Relaxed structures from a DFT study of the ligand transfer O* + POCl3 → O-POCl2* + Cl*, which hands Cl to a top In atom (originally bonded to 5 O) on bare bixbyite In2O3(111)

They can include metastable forms and reference structures, such as a clean host or a free molecule. Learned potentials proposed many of the starting structures, and made any amorphous part.

A slab (Cl3In48O73P), relaxed in r2SCAN+rVV10 with the first 40 atoms held:
125
Lattice="14.3236 0 0 -7.1618 12.4046 0 0 0 25" pbc="T T F"
O -0.072 6.263 6
O 1.769 9.211 6
O -1.705 9.331 6
O 3.417 6.011 6.369
O -3.668 6.436 6.37
O 0.243 12.359 6.369
O 10.505 0.03 6.508
O 8.788 2.981 6.468
O 1.933 3.287 6.508
O 5.347 3.3 6.468
O 7.343 6.12 6.468
O 9.039 9.083 6.508
In -0.003 8.268 6.784
In 6.966 1.944 6.857
In 9.152 5.06 6.857
In 5.36 5.396 6.857
In -1.804 5.543 6.966
In 3.259 8.071 6.965
In -1.463 11.191 6.966
In 10.611 2.016 7.104
In 3.6 2.203 7.105
In 1.517 5.307 7.093
In 7.267 8.181 7.105
In -3.327 8.433 7.094
In 1.802 11.065 7.093
In 0.326 2.225 7.333
In -5.4 11.005 7.333
In 5.066 11.575 7.333
O 1.904 0.682 7.372
O 12.775 1.308 7.37
O 6.798 10.41 7.373
O 5.116 0.781 7.595
O 11.085 4.04 7.595
O 5.277 7.579 7.595
O -0.346 4.232 7.854
O 3.665 9.989 7.854
O -3.326 10.585 7.854
O 1.596 7.308 8.069
O -1.633 7.364 8.07
O 0.03 10.133 8.069
O 7.219 2.195 8.959
O 5.448 5.046 8.956
O 8.805 5.147 8.958
O 10.518 1.813 9.235
O 3.473 2.387 9.232
O 7.487 8.2 9.233
O 1.928 4.866 9.371
O -3.915 8.295 9.362
O 1.979 11.641 9.374
O 0.307 1.989 9.466
O -5.598 11.142 9.467
O 5.286 11.675 9.471
In 2.047 0.828 9.818
In 5.35 1.289 9.753
In 12.582 1.356 9.829
In 10.53 3.987 9.757
In 5.6 7.123 9.753
In 6.859 10.213 9.846
In -0.004 4.134 9.974
In 7.156 4.131 9.973
In -3.586 10.334 9.973
In 3.582 10.335 9.976
In 1.735 6.908 10.118
In -2.053 7.443 10.118
In 0.304 10.452 10.119
In 8.719 1.141 10.194
In 3.79 4.28 10.192
In 8.969 6.972 10.182
O -0.314 6.28 10.479
O 1.876 8.994 10.485
O -1.571 9.535 10.486
O -1.934 3.394 10.583
O 5.182 9.027 10.584
O -3.251 12.38 10.575
O 6.83 0.064 10.715
O 10.855 5.878 10.712
O 3.799 6.455 10.714
O 5.51 3.11 10.99
O 8.865 3.213 10.99
O 7.085 6.059 10.983
O 1.63 0.917 11.865
O 12.722 0.953 11.88
O 7.149 10.522 11.898
O 0.337 4.039 12.096
O -3.844 10.101 12.088
O 3.499 10.679 12.101
O 9.182 7.472 12.303
O 9.044 0.687 12.357
O 3.233 4.225 12.352
In -0.339 6.045 12.613
O 1.54 6.959 12.583
O -1.914 7.587 12.569
In 2.09 9.097 12.618
In -1.783 9.667 12.624
O 0.354 10.259 12.591
In 7.054 0.081 12.842
In 10.71 6.088 12.848
In 3.708 6.251 12.842
In -3.84 12.249 12.831
In -1.527 2.964 12.853
In 5.368 9.597 12.856
In 11.064 0.189 12.988
In 1.795 2.729 12.981
In 8.66 9.45 13.028
In 0.001 -0.001 13.14
In 8.961 2.872 13.09
In 5.166 3.206 13.089
In 7.352 6.323 13.08
O -1.948 4.985 13.44
O 3.813 8.236 13.448
O 6.975 2.143 13.487
O 8.971 4.968 13.484
O 5.528 5.284 13.486
O -1.887 11.596 13.451
O 3.659 1.833 13.595
O 10.903 2.25 13.589
O 6.911 8.304 13.595
O 0.063 2.006 13.946
O -5.461 11.381 13.95
O 5.398 11.454 13.962
O -4.494 8.83 14.984
P -4.692 9.591 16.236
Cl -3.53 11.182 16.433
Cl 7.775 10.15 16.601
Cl -4.198 8.442 17.798

A slab (Cl3In48O73P), relaxed in r2SCAN+rVV10 with the first 40 atoms held:
125
Lattice="14.3236 0 0 -7.1618 12.4046 0 0 0 25" pbc="T T F"
O -0.072 6.263 6
O 1.769 9.211 6
O -1.705 9.331 6
O 3.417 6.011 6.369
O -3.668 6.436 6.37
O 0.243 12.359 6.369
O 10.505 0.03 6.508
O 8.788 2.981 6.468
O 1.933 3.287 6.508
O 5.347 3.3 6.468
O 7.343 6.12 6.468
O 9.039 9.083 6.508
In -0.003 8.268 6.784
In 6.966 1.944 6.857
In 9.152 5.06 6.857
In 5.36 5.396 6.857
In -1.804 5.543 6.966
In 3.259 8.071 6.965
In -1.463 11.191 6.966
In 10.611 2.016 7.104
In 3.6 2.203 7.105
In 1.517 5.307 7.093
In 7.267 8.181 7.105
In -3.327 8.433 7.094
In 1.802 11.065 7.093
In 0.326 2.225 7.333
In -5.4 11.005 7.333
In 5.066 11.575 7.333
O 1.904 0.682 7.372
O 12.775 1.308 7.37
O 6.798 10.41 7.373
O 5.116 0.781 7.595
O 11.085 4.04 7.595
O 5.277 7.579 7.595
O -0.346 4.232 7.854
O 3.665 9.989 7.854
O -3.326 10.585 7.854
O 1.596 7.308 8.069
O -1.633 7.364 8.07
O 0.03 10.133 8.069
O 7.218 2.196 8.959
O 5.454 5.054 8.958
O 8.805 5.16 8.955
O 10.518 1.817 9.233
O 3.474 2.382 9.234
O 7.487 8.204 9.236
O 1.929 4.865 9.371
O -3.919 8.294 9.365
O 1.977 11.641 9.363
O 0.308 1.987 9.47
O -5.6 11.141 9.468
O 5.28 11.681 9.47
In 2.046 0.826 9.828
In 5.357 1.28 9.763
In 12.579 1.361 9.835
In 10.529 3.991 9.751
In 5.6 7.127 9.755
In 6.848 10.219 9.83
In -0.003 4.133 9.976
In 7.16 4.137 9.968
In -3.587 10.334 9.97
In 3.576 10.339 9.975
In 1.738 6.908 10.116
In -2.051 7.443 10.116
In 0.305 10.457 10.124
In 8.716 1.143 10.188
In 3.792 4.278 10.187
In 8.969 6.979 10.191
O -0.313 6.28 10.483
O 1.883 8.988 10.478
O -1.577 9.53 10.472
O -1.936 3.403 10.582
O 5.179 9.031 10.582
O -3.254 12.375 10.578
O 6.836 0.064 10.737
O 10.848 5.884 10.715
O 3.802 6.45 10.714
O 5.512 3.117 10.98
O 8.868 3.239 10.98
O 7.098 6.071 10.99
O 1.637 0.909 11.883
O 12.722 0.964 11.887
O 7.123 10.545 11.881
O 0.341 4.034 12.099
O -3.848 10.085 12.088
O 3.49 10.683 12.1
O 9.072 0.717 12.306
O 3.241 4.219 12.351
O 9.198 7.486 12.352
O 0.356 10.242 12.539
In -0.332 6.043 12.615
O 1.547 6.953 12.587
O -1.912 7.586 12.582
In 2.092 9.094 12.614
In -1.771 9.671 12.605
In 10.72 6.067 12.842
In 3.709 6.249 12.841
In -3.83 12.24 12.846
In 7.114 0.049 12.894
In -1.522 2.961 12.861
In 5.351 9.611 12.856
In 11.053 0.2 12.99
In 1.802 2.726 12.987
In 8.617 9.484 12.979
In 8.968 2.874 13.07
In 5.173 3.205 13.075
In 7.354 6.325 13.088
In -0.002 0.002 13.163
O -1.937 4.982 13.449
O 3.815 8.235 13.445
O -1.884 11.588 13.433
O 6.981 2.162 13.476
O 8.977 4.971 13.5
O 5.531 5.288 13.489
O 3.667 1.834 13.617
O 10.905 2.263 13.608
O 6.914 8.317 13.585
O 0.071 2.006 13.957
O -5.457 11.345 13.95
O 5.388 11.466 13.955
O 0.823 12.221 15.051
P 7.556 0.625 16.207
Cl 5.635 1.068 16.246
Cl 8.553 2.338 16.395
Cl 0.754 12.069 17.914

A slab (Cl3In48O73P), relaxed in r2SCAN+rVV10 with the first 40 atoms held:
125
Lattice="14.3236 0 0 -7.1618 12.4046 0 0 0 25" pbc="T T F"
O -0.072 6.263 6
O 1.769 9.211 6
O -1.705 9.331 6
O 3.417 6.011 6.369
O -3.668 6.436 6.37
O 0.243 12.359 6.369
O 10.505 0.03 6.508
O 8.788 2.981 6.468
O 1.933 3.287 6.508
O 5.347 3.3 6.468
O 7.343 6.12 6.468
O 9.039 9.083 6.508
In -0.003 8.268 6.784
In 6.966 1.944 6.857
In 9.152 5.06 6.857
In 5.36 5.396 6.857
In -1.804 5.543 6.966
In 3.259 8.071 6.965
In -1.463 11.191 6.966
In 10.611 2.016 7.104
In 3.6 2.203 7.105
In 1.517 5.307 7.093
In 7.267 8.181 7.105
In -3.327 8.433 7.094
In 1.802 11.065 7.093
In 0.326 2.225 7.333
In -5.4 11.005 7.333
In 5.066 11.575 7.333
O 1.904 0.682 7.372
O 12.775 1.308 7.37
O 6.798 10.41 7.373
O 5.116 0.781 7.595
O 11.085 4.04 7.595
O 5.277 7.579 7.595
O -0.346 4.232 7.854
O 3.665 9.989 7.854
O -3.326 10.585 7.854
O 1.596 7.308 8.069
O -1.633 7.364 8.07
O 0.03 10.133 8.069
O 7.215 2.195 8.957
O 5.447 5.046 8.955
O 8.807 5.152 8.959
O 10.519 1.818 9.235
O 3.471 2.382 9.235
O 7.487 8.2 9.233
O 1.934 4.864 9.365
O -3.913 8.296 9.362
O 1.979 11.643 9.372
O 0.309 1.984 9.467
O -5.598 11.136 9.47
O 5.281 11.678 9.469
In 2.045 0.822 9.826
In 5.348 1.288 9.754
In 12.58 1.361 9.829
In 10.532 4 9.768
In 5.598 7.123 9.751
In 6.849 10.213 9.826
In 0.001 4.131 9.971
In 7.157 4.131 9.968
In -3.581 10.333 9.972
In 3.579 10.336 9.976
In 1.736 6.906 10.115
In -2.055 7.436 10.127
In 0.306 10.456 10.117
In 8.718 1.145 10.19
In 3.791 4.278 10.19
In 8.973 6.973 10.187
O -0.307 6.273 10.471
O 1.876 8.993 10.483
O -1.57 9.542 10.476
O -1.931 3.399 10.578
O 5.179 9.027 10.583
O -3.252 12.375 10.58
O 6.83 0.067 10.715
O 10.842 5.885 10.746
O 3.798 6.453 10.714
O 5.511 3.112 10.989
O 8.861 3.213 10.982
O 7.077 6.06 10.979
O 1.628 0.899 11.878
O 12.719 0.963 11.881
O 7.121 10.539 11.879
O 0.346 4.032 12.09
O -3.838 10.094 12.098
O 3.494 10.682 12.099
O 9.16 7.5 12.299
O 9.041 0.693 12.354
O 3.238 4.223 12.352
O -1.893 7.592 12.53
In -0.336 6.039 12.605
O 1.543 6.957 12.583
In 2.09 9.096 12.615
In -1.763 9.667 12.612
O 0.362 10.266 12.586
In 7.051 0.088 12.842
In 3.703 6.25 12.841
In -3.839 12.24 12.849
In -1.53 2.973 12.853
In 10.711 6.131 12.917
In 5.356 9.605 12.86
In 11.057 0.199 12.984
In 1.796 2.724 12.978
In 8.621 9.477 12.961
In 8.958 2.882 13.081
In 5.165 3.208 13.087
In 7.345 6.33 13.067
In 14.316 0.004 13.153
O -1.938 4.986 13.437
O 3.814 8.236 13.449
O -1.883 11.589 13.45
O 6.973 2.148 13.489
O 8.954 4.971 13.469
O 5.525 5.291 13.501
O 3.659 1.831 13.587
O 10.898 2.258 13.59
O 6.918 8.319 13.618
O 0.063 2.006 13.949
O -5.469 11.341 13.953
O 5.388 11.463 13.956
O -3.801 7.259 14.978
P 9.772 7.512 16.216
Cl -5.177 9.384 16.32
Cl 8.159 6.377 16.445
Cl -3.459 7.19 17.845

A slab (Cl3In48O73P), relaxed in r2SCAN+rVV10 with the first 40 atoms held:
125
Lattice="14.3236 0 0 -7.1618 12.4046 0 0 0 25" pbc="T T F"
O -0.072 6.263 6
O 1.769 9.211 6
O -1.705 9.331 6
O 3.417 6.011 6.369
O -3.668 6.436 6.37
O 0.243 12.359 6.369
O 10.505 0.03 6.508
O 8.788 2.981 6.468
O 1.933 3.287 6.508
O 5.347 3.3 6.468
O 7.343 6.12 6.468
O 9.039 9.083 6.508
In -0.003 8.268 6.784
In 6.966 1.944 6.857
In 9.152 5.06 6.857
In 5.36 5.396 6.857
In -1.804 5.543 6.966
In 3.259 8.071 6.965
In -1.463 11.191 6.966
In 10.611 2.016 7.104
In 3.6 2.203 7.105
In 1.517 5.307 7.093
In 7.267 8.181 7.105
In -3.327 8.433 7.094
In 1.802 11.065 7.093
In 0.326 2.225 7.333
In -5.4 11.005 7.333
In 5.066 11.575 7.333
O 1.904 0.682 7.372
O 12.775 1.308 7.37
O 6.798 10.41 7.373
O 5.116 0.781 7.595
O 11.085 4.04 7.595
O 5.277 7.579 7.595
O -0.346 4.232 7.854
O 3.665 9.989 7.854
O -3.326 10.585 7.854
O 1.596 7.308 8.069
O -1.633 7.364 8.07
O 0.03 10.133 8.069
O 7.22 2.202 8.95
O 8.81 5.156 8.948
O 5.435 5.049 8.968
O 10.521 1.815 9.227
O 3.495 2.379 9.245
O 7.476 8.207 9.238
O 1.976 11.657 9.35
O 1.938 4.857 9.385
O -3.914 8.295 9.362
O 0.311 1.985 9.478
O -5.599 11.168 9.485
O 5.279 11.679 9.464
In 10.528 3.995 9.748
In 5.355 1.294 9.755
In 12.579 1.359 9.82
In 5.562 7.104 9.795
In 6.843 10.214 9.826
In 2.046 0.86 9.88
In 7.167 4.142 9.951
In -0.015 4.151 9.964
In -3.589 10.33 9.956
In 3.575 10.344 9.965
In 1.737 6.908 10.136
In -2.047 7.436 10.121
In 0.305 10.459 10.101
In 8.721 1.151 10.174
In 3.795 4.255 10.244
In 8.964 6.983 10.175
O -0.34 6.268 10.486
O 1.876 9.025 10.451
O -1.574 9.538 10.479
O -1.948 3.397 10.569
O 5.165 9.02 10.583
O -3.258 12.369 10.591
O 6.829 0.062 10.688
O 10.832 5.892 10.713
O 3.786 6.379 10.825
O 5.579 3.106 11.016
O 8.874 3.222 10.973
O 7.116 6.072 10.971
O 12.727 0.963 11.87
O 7.107 10.576 11.869
O 1.765 1.051 11.983
O 0.306 4.054 12.059
O -3.862 10.048 12.081
O 3.486 10.701 12.08
O 9.046 0.694 12.328
O 9.188 7.502 12.347
O 3.379 3.949 12.402
O 1.503 7.029 12.413
O -1.911 7.595 12.602
In 2.081 9.123 12.593
In -1.766 9.671 12.605
O 0.338 10.289 12.6
In -0.314 6.043 12.665
In 7.06 0.09 12.806
In -1.563 2.978 12.829
In 10.711 6.081 12.84
In -3.912 12.13 12.788
In 5.315 9.6 12.866
In 11.058 0.198 12.976
In 3.527 6.191 13.01
In 8.576 9.48 12.969
In 1.683 2.898 13.146
In 8.979 2.884 13.069
In 5.387 3.442 13.127
In 7.361 6.393 13.066
In 14.3 0.023 13.178
O -1.961 4.985 13.428
O 5.519 5.479 13.431
O 3.76 8.246 13.449
O -1.934 11.652 13.355
O 7 2.143 13.454
O 8.949 4.981 13.457
O 10.894 2.252 13.582
O 6.898 8.359 13.596
O -5.501 11.326 13.94
O 5.374 11.465 13.949
O -0.016 2.008 13.964
O 3.283 1.519 14.26
Cl 1.853 5.095 14.77
O 4.857 3.176 15.276
P 3.987 1.99 15.525
Cl 5.042 0.48 16.305
Cl 2.616 2.36 16.915

A slab (Cl3In48O73P), relaxed in r2SCAN+rVV10 with the first 40 atoms held:
125
Lattice="14.3236 0 0 -7.1618 12.4046 0 0 0 25" pbc="T T F"
O -0.072 6.263 6
O 1.769 9.211 6
O -1.705 9.331 6
O 3.417 6.011 6.369
O -3.668 6.436 6.37
O 0.243 12.359 6.369
O 10.505 0.03 6.508
O 8.788 2.981 6.468
O 1.933 3.287 6.508
O 5.347 3.3 6.468
O 7.343 6.12 6.468
O 9.039 9.083 6.508
In -0.003 8.268 6.784
In 6.966 1.944 6.857
In 9.152 5.06 6.857
In 5.36 5.396 6.857
In -1.804 5.543 6.966
In 3.259 8.071 6.965
In -1.463 11.191 6.966
In 10.611 2.016 7.104
In 3.6 2.203 7.105
In 1.517 5.307 7.093
In 7.267 8.181 7.105
In -3.327 8.433 7.094
In 1.802 11.065 7.093
In 0.326 2.225 7.333
In -5.4 11.005 7.333
In 5.066 11.575 7.333
O 1.904 0.682 7.372
O 12.775 1.308 7.37
O 6.798 10.41 7.373
O 5.116 0.781 7.595
O 11.085 4.04 7.595
O 5.277 7.579 7.595
O -0.346 4.232 7.854
O 3.665 9.989 7.854
O -3.326 10.585 7.854
O 1.596 7.308 8.069
O -1.633 7.364 8.07
O 0.03 10.133 8.069
O 7.219 2.201 8.949
O 8.804 5.161 8.947
O 5.431 5.049 8.964
O 10.513 1.819 9.225
O 3.485 2.375 9.249
O 7.477 8.206 9.24
O 1.975 11.663 9.35
O 1.934 4.859 9.381
O -3.916 8.29 9.36
O 0.314 1.982 9.491
O -5.595 11.186 9.496
O 5.285 11.673 9.458
In 5.352 1.285 9.738
In 10.52 3.996 9.745
In 12.573 1.357 9.807
In 5.562 7.106 9.794
In 6.853 10.218 9.831
In 2.044 0.879 9.937
In 7.163 4.146 9.935
In -0.016 4.153 9.97
In -3.587 10.322 9.955
In 3.583 10.35 9.961
In 1.73 6.911 10.132
In -2.048 7.424 10.119
In 0.312 10.457 10.107
In 8.717 1.149 10.181
In 3.774 4.257 10.245
In 8.96 6.984 10.185
O 1.9 9.031 10.424
O -0.348 6.258 10.488
O -1.572 9.527 10.47
O -1.953 3.396 10.56
O 5.18 9.024 10.589
O -3.254 12.365 10.598
O 6.817 0.068 10.699
O 10.822 5.889 10.713
O 3.8 6.368 10.826
O 5.553 3.106 10.979
O 8.861 3.225 10.972
O 7.102 6.064 10.984
O 12.708 0.942 11.844
O 7.13 10.586 11.878
O 1.85 1.12 12.076
O 0.301 4.06 12.066
O -3.846 10.043 12.076
O 3.502 10.694 12.08
O 9.04 0.682 12.327
O 9.185 7.503 12.349
O 1.511 7.047 12.351
O 3.337 3.989 12.458
O -1.901 7.576 12.604
In 2.104 9.114 12.571
In -1.737 9.634 12.6
O 0.366 10.28 12.552
In -0.296 6.04 12.689
In 7.06 0.082 12.819
In -1.606 2.983 12.794
In 10.708 6.084 12.842
In -3.837 12.129 12.77
In 5.328 9.599 12.865
In 11.06 0.191 12.976
In 5.37 3.372 13.047
In 3.524 6.179 13.007
In 8.597 9.491 12.973
In 8.98 2.892 13.07
In 7.348 6.375 13.078
In -0.017 0.034 13.18
In 1.616 2.957 13.266
O -1.974 4.983 13.419
O 3.781 8.228 13.439
O -1.89 11.566 13.395
O 7.024 2.161 13.474
O 8.947 4.987 13.468
O 5.52 5.394 13.499
O 10.878 2.242 13.579
O 6.912 8.355 13.596
O -0.122 2.005 13.931
O -5.452 11.366 13.929
O 5.386 11.459 13.948
O 4.272 1.619 13.978
Cl 1.67 5.332 14.757
P 3.703 1.861 15.372
O 2.293 2.312 15.353
Cl 4.899 3.248 16.221
Cl 3.955 0.234 16.485

A slab (Cl3In48O73P), relaxed in r2SCAN+rVV10 with the first 40 atoms held:
125
Lattice="14.3236 0 0 -7.1618 12.4046 0 0 0 25" pbc="T T F"
O -0.072 6.263 6
O 1.769 9.211 6
O -1.705 9.331 6
O 3.417 6.011 6.369
O -3.668 6.436 6.37
O 0.243 12.359 6.369
O 10.505 0.03 6.508
O 8.788 2.981 6.468
O 1.933 3.287 6.508
O 5.347 3.3 6.468
O 7.343 6.12 6.468
O 9.039 9.083 6.508
In -0.003 8.268 6.784
In 6.966 1.944 6.857
In 9.152 5.06 6.857
In 5.36 5.396 6.857
In -1.804 5.543 6.966
In 3.259 8.071 6.965
In -1.463 11.191 6.966
In 10.611 2.016 7.104
In 3.6 2.203 7.105
In 1.517 5.307 7.093
In 7.267 8.181 7.105
In -3.327 8.433 7.094
In 1.802 11.065 7.093
In 0.326 2.225 7.333
In -5.4 11.005 7.333
In 5.066 11.575 7.333
O 1.904 0.682 7.372
O 12.775 1.308 7.37
O 6.798 10.41 7.373
O 5.116 0.781 7.595
O 11.085 4.04 7.595
O 5.277 7.579 7.595
O -0.346 4.232 7.854
O 3.665 9.989 7.854
O -3.326 10.585 7.854
O 1.596 7.308 8.069
O -1.633 7.364 8.07
O 0.03 10.133 8.069
O 7.228 2.179 8.971
O 5.467 5.037 8.965
O 8.806 5.145 8.958
O 10.506 1.817 9.24
O 3.521 2.383 9.24
O 7.471 8.205 9.242
O 1.922 4.872 9.321
O -3.918 8.291 9.361
O 1.972 11.659 9.376
O 0.314 1.984 9.467
O -5.598 11.16 9.473
O 5.28 11.684 9.465
In 10.547 3.999 9.737
In 5.376 1.268 9.786
In 12.582 1.362 9.826
In 5.574 7.135 9.785
In 6.854 10.227 9.835
In 2.054 0.853 9.871
In 0.009 4.13 9.974
In 7.17 4.134 9.979
In -3.594 10.333 9.965
In 3.578 10.357 9.973
In 3.79 4.302 10.124
In 1.735 6.906 10.122
In -2.047 7.425 10.111
In 0.305 10.425 10.098
In 8.71 1.146 10.218
In 8.963 6.984 10.19
O 1.892 9.016 10.449
O -0.332 6.256 10.483
O -1.575 9.518 10.481
O -1.935 3.394 10.571
O 5.172 9.058 10.6
O -3.243 12.372 10.578
O 10.835 5.886 10.71
O 3.793 6.457 10.738
O 6.867 0.024 10.781
O 8.892 3.234 11.001
O 7.104 6.069 10.985
O 5.649 3.039 11.067
O 12.724 0.949 11.873
O 1.667 0.971 11.927
O 7.13 10.546 11.884
O 0.341 4.015 12.084
O 3.229 4.154 12.146
O -3.865 10.082 12.074
O 3.427 10.742 12.101
O 9.19 7.497 12.348
O 1.514 6.986 12.439
O 8.968 0.833 12.458
In -0.307 6.004 12.642
O -1.912 7.559 12.594
In 2.125 9.061 12.587
In -1.829 9.623 12.609
O 0.343 10.115 12.61
In -1.464 2.952 12.846
In 10.74 6.115 12.838
In -3.828 12.268 12.843
In 5.352 9.592 12.862
In 0.034 12.177 12.903
In 11.082 0.193 13.013
In 5.013 3.326 13.044
In 3.544 6.173 12.954
In 8.616 9.49 12.991
In 1.809 2.816 13.142
In 9.183 2.984 13.057
In 7.324 6.339 13.08
In 0.022 0.007 13.158
O -1.955 4.961 13.419
O 3.819 8.216 13.411
O -1.886 11.565 13.382
O 8.995 5.011 13.493
O 5.495 5.317 13.453
O 3.719 1.842 13.631
O 10.997 2.232 13.635
O 6.92 8.321 13.597
O -5.437 11.35 13.946
O 5.405 11.441 13.943
O 0.058 1.978 13.977
O 7.041 2.59 14.005
Cl 2.187 4.925 14.839
O 7.491 0.329 15.044
P 7.185 1.768 15.293
Cl 8.683 2.598 16.331
Cl 5.566 2.023 16.401

A slab (Cl3In48O73P), relaxed in r2SCAN+rVV10 with the first 40 atoms held:
125
Lattice="14.3236 0 0 -7.1618 12.4046 0 0 0 25" pbc="T T F"
O -0.072 6.263 6
O 1.769 9.211 6
O -1.705 9.331 6
O 3.417 6.011 6.369
O -3.668 6.436 6.37
O 0.243 12.359 6.369
O 10.505 0.03 6.508
O 8.788 2.981 6.468
O 1.933 3.287 6.508
O 5.347 3.3 6.468
O 7.343 6.12 6.468
O 9.039 9.083 6.508
In -0.003 8.268 6.784
In 6.966 1.944 6.857
In 9.152 5.06 6.857
In 5.36 5.396 6.857
In -1.804 5.543 6.966
In 3.259 8.071 6.965
In -1.463 11.191 6.966
In 10.611 2.016 7.104
In 3.6 2.203 7.105
In 1.517 5.307 7.093
In 7.267 8.181 7.105
In -3.327 8.433 7.094
In 1.802 11.065 7.093
In 0.326 2.225 7.333
In -5.4 11.005 7.333
In 5.066 11.575 7.333
O 1.904 0.682 7.372
O 12.775 1.308 7.37
O 6.798 10.41 7.373
O 5.116 0.781 7.595
O 11.085 4.04 7.595
O 5.277 7.579 7.595
O -0.346 4.232 7.854
O 3.665 9.989 7.854
O -3.326 10.585 7.854
O 1.596 7.308 8.069
O -1.633 7.364 8.07
O 0.03 10.133 8.069
O 7.228 2.179 8.971
O 5.467 5.037 8.965
O 8.806 5.145 8.958
O 10.506 1.817 9.24
O 3.521 2.383 9.24
O 7.471 8.205 9.242
O 1.922 4.872 9.321
O -3.918 8.291 9.361
O 1.972 11.659 9.376
O 0.314 1.984 9.467
O -5.598 11.16 9.473
O 5.28 11.684 9.465
In 10.547 3.999 9.737
In 5.376 1.268 9.786
In 12.582 1.362 9.826
In 5.574 7.135 9.785
In 6.854 10.227 9.835
In 2.054 0.853 9.871
In 0.009 4.13 9.974
In 7.171 4.134 9.979
In -3.594 10.334 9.965
In 3.578 10.357 9.973
In 3.79 4.302 10.124
In 1.735 6.906 10.122
In -2.047 7.425 10.111
In 0.305 10.425 10.098
In 8.71 1.146 10.217
In 8.963 6.984 10.19
O 1.892 9.016 10.449
O -0.332 6.256 10.483
O -1.575 9.518 10.481
O -1.935 3.394 10.571
O 5.172 9.058 10.6
O -3.243 12.372 10.578
O 10.835 5.886 10.71
O 3.793 6.457 10.738
O 6.867 0.024 10.781
O 8.892 3.234 11.001
O 7.104 6.069 10.985
O 5.649 3.039 11.067
O 12.724 0.949 11.873
O 1.667 0.971 11.927
O 7.13 10.546 11.884
O 0.341 4.015 12.084
O 3.23 4.154 12.146
O -3.865 10.082 12.074
O 3.427 10.742 12.101
O 9.19 7.497 12.348
O 1.514 6.986 12.439
O 8.968 0.833 12.457
In -0.307 6.005 12.642
O -1.912 7.559 12.594
In 2.126 9.061 12.587
In -1.829 9.623 12.609
O 0.344 10.114 12.609
In -1.464 2.952 12.846
In 10.74 6.114 12.838
In -3.828 12.268 12.843
In 5.352 9.592 12.862
In 0.034 12.177 12.902
In 11.082 0.193 13.013
In 5.013 3.325 13.044
In 3.544 6.173 12.954
In 8.616 9.49 12.991
In 1.808 2.816 13.142
In 9.182 2.984 13.057
In 7.324 6.339 13.08
In 0.022 0.007 13.158
O -1.955 4.961 13.419
O 3.819 8.216 13.411
O -1.886 11.565 13.382
O 8.995 5.01 13.493
O 5.495 5.317 13.453
O 3.719 1.842 13.631
O 10.996 2.232 13.636
O 6.92 8.321 13.597
O -5.437 11.35 13.946
O 5.404 11.441 13.943
O 0.058 1.978 13.977
O 7.041 2.589 14.006
Cl 2.186 4.925 14.838
O 7.492 0.328 15.044
P 7.184 1.766 15.294
Cl 8.678 2.597 16.335
Cl 5.563 2.017 16.399
